Computed values

monoclinic YScSi2O7 (C2/c, monoclinic), C2 ordered phase, 33% dissimilar pairs / HSE06 hybrid DFT (remark: doubtful: it includes the strain energy of another functional's geometry) / ΔE relative to the C2 ordered structure (100% unlike pairs): 17.88 meV/atom
monoclinic ZnCdV2O7 (C2/m, monoclinic), C2 ordered phase, 67% dissimilar pairs / HSE06 hybrid DFT (remark: doubtful: it includes the strain energy of another functional's geometry) / ΔE relative to the C2 ordered structure (100% unlike pairs): -0.709 meV/atom
MgZnAs2O7 (C2/m), C2 order with 67% unlike pairs / PBEsol+D3 (remark: doubtful: it includes the strain energy of another functional's geometry) / ΔE relative to the C2 ordered structure (100% unlike pairs): -2.523 meV/atom
ZrGe2SiO8 (C2), C2 order with 50% unlike pairs / DFT (PBEsol) / ΔE relative to the C2 ordered structure (100% unlike pairs): -4.016 meV/atom
orthorhombic LaScHf2O7 (Immm, orthorhombic), C2 ordered phase, 67% dissimilar pairs / r2SCAN meta-GGA (remark: doubtful: it includes the strain energy of another functional's geometry) / ΔE relative to the C2 ordered structure (100% unlike pairs): -65.81 meV/atom
monoclinic Cs2BiSbO4 (C2, monoclinic), C2 ordered phase, 33% dissimilar pairs / PBE+D3 / ΔE relative to the C2 ordered structure (100% unlike pairs): 0.524 meV/atom
monoclinic SeS (C2, monoclinic), C2 ordered phase, 33% dissimilar pairs / optB86b-vdW (remark: doubtful: it includes the strain energy of another functional's geometry) / ΔE relative to the C2 ordered structure (100% unlike pairs): -12.86 meV/atom
monoclinic LuScSi2O7 (C2/m, monoclinic), C2 ordered phase, 67% dissimilar pairs / HSE06 hybrid DFT (remark: doubtful: it includes the strain energy of another functional's geometry) / ΔE relative to the C2 ordered structure (100% unlike pairs): 0.215 meV/atom
monoclinic Na2BiSbO4 (C2, monoclinic), C2 ordered phase, 67% dissimilar pairs / MACE-MPA-0+D3(BJ) (machine-learned potential) / ΔE relative to the C2 ordered structure (100% unlike pairs): 3.916 meV/atom